Crystal; Symmetry; Functional; Remark; Result
tetragonal Ru2Al3; I4/mmm; PBEsol on rescaled r²SCAN geometries; not checked against measurements; bulk ballistic conductance per area at 300 K (along [100]) 0.493 ×10¹⁵ S/m²
cubic Al2Sc; Fd-3m; RPBE on rescaled r²SCAN geometries; not checked against measurements; bulk ballistic conductance per area at 300 K (along [110]) 0.533 ×10¹⁵ S/m²
hexagonal rhenium; P63/mmc; PBEsol on rescaled r²SCAN geometries; not checked against measurements; bulk ballistic conductance per area at 300 K (along [11-2-3]) 1.43 ×10¹⁵ S/m²
trigonal tantalum heminitride; P-3m1; RPBE on rescaled r²SCAN geometries; not checked against measurements; bulk ballistic conductance per area at 300 K (along [2-1-10]) 0.679 ×10¹⁵ S/m²